Calculated properties

1. UZr2S6 in P-31m, #162: r²SCAN+rVV10 V/N 24 A^3/atom
2. RhIrAl2 in P4/mmm, #123: r2SCAN meta-GGA mean ε2 over 800–2500 nm (interband only, no Drude term) 24
3. V5Cr4Rh in P4/mmm: r2SCAN meta-GGA net magnetic moment μ 0.1 μB/atom
4. ScHfPd2 in P4/mmm: r2SCAN meta-GGA 11 component of the elastic stiffness tensor in Voigt notation 192 GPa, 12 component of the elastic stiffness tensor in Voigt notation 108 GPa, 13 component of the elastic stiffness tensor in Voigt notation 125 GPa, 33 component of the elastic stiffness tensor in Voigt notation 169 GPa, 44 component of the elastic stiffness tensor in Voigt notation 46.2 GPa, 66 component of the elastic stiffness tensor in Voigt notation 27.2 GPa